Cs2SCl4 in I4/mmm by r2SCAN+rVV10 shifted to the HSE06 gap -> refractive index at 589 nm (across c) 2.01, refractive index at 589 nm (along c) 1.58